Calculated properties

According to r2SCAN+rVV10, BiPr3Te2 in Cmmm, orthorhombic has a density of 7.39 g/cm³, an energy above competing phases of 0 meV/atom and a states at Fermi level of 0.45 per eV per atom.

According to r2SCAN, InAu4La in F-43m, cubic has a density of 13.57 g/cm³, a cohesive energy of 3.86 eV/atom and a states at Fermi level of 0.142 per eV per atom.

At the r2SCAN level, Y2MnO8As in I-4m2, tetragonal shows a density of 4.61 g/cm³, an energy above competing phases of 33 meV/atom and a cohesive energy of 5.72 eV/atom.

At the r2SCAN level, Bi2K4O5 in P-1, triclinic shows a density of 4.79 g/cm³, an energy above competing phases of 3 meV/atom and a cohesive energy of 3.52 eV/atom.

At the r2SCAN level, Ni5Ge in P4/mmm, tetragonal shows a density of 9.30 g/cm³, an energy above competing phases of 29 meV/atom, a cohesive energy of 4.66 eV/atom and a states at Fermi level of 0.93 per eV per atom.

At the r2SCAN+rVV10 level, BiIn2Te in P-3m1, trigonal (treated as non-magnetic) shows a density of 6.30 g/cm³, a cohesive energy of 2.75 eV/atom and a states at Fermi level of 0.023 per eV per atom.

According to r2SCAN+U, CrNaRb2F6 in Fm-3m, cubic has a density of 4.04 g/cm³ and an energy above competing phases of -57 meV/atom.

At the r2SCAN+rVV10 level, NbSeSCl2 in P-1, triclinic shows a density of 3.96 g/cm³, an energy above competing phases of 1 meV/atom and a cohesive energy of 4.26 eV/atom.

At the r2SCAN level, SnNi2Ca in P63/mmc, hexagonal shows a density of 5.82 g/cm³, an energy above competing phases of 49 meV/atom, a cohesive energy of 3.97 eV/atom and a states at Fermi level of 0.53 per eV per atom.

According to r2SCAN, SnIrCa in Pnma, orthorhombic has a density of 8.94 g/cm³, an energy above competing phases of 1 meV/atom, a cohesive energy of 4.80 eV/atom and a states at Fermi level of 0.52 per eV per atom.

According to r2SCAN, rock-salt SnTe has a density of 6.33 g/cm³ and a cohesive energy of 3.03 eV/atom. Experimentally, it has a density of 6.48 g/cm³ and a cohesive energy of 568 kJ/mol (heats of formation).

At the r2SCAN+rVV10 level, Ag2BaSiSe4 in I222, orthorhombic shows a density of 5.61 g/cm³ and a cohesive energy of 3.94 eV/atom. Experiment gives Ag2BaSiSe4 (tetragonal, I-42m) a density of 5.631 g/cm³ (calculated from X-ray cell).

At the r2SCAN+rVV10 level, TaOsTe4 in Pmn21 shows a density of 9.34 g/cm³, an energy above competing phases of 7 meV/atom, a cohesive energy of 4.78 eV/atom and a states at Fermi level of 0.36 per eV per atom.

According to r2SCAN, Ca2AsTe in C2/m, monoclinic has a density of 3.87 g/cm³ and a cohesive energy of 3.76 eV/atom.

According to r2SCAN, InCu2Pa in Fm-3m, cubic has a density of 10.75 g/cm³, an energy above competing phases of 32 meV/atom, a cohesive energy of 4.22 eV/atom and a states at Fermi level of 0.67 per eV per atom.

At the r2SCAN+rVV10 level, Ga10NiLa3 in Pmmm, orthorhombic shows a density of 6.91 g/cm³, an energy above competing phases of 2 meV/atom, a cohesive energy of 4.09 eV/atom and a states at Fermi level of 0.29 per eV per atom.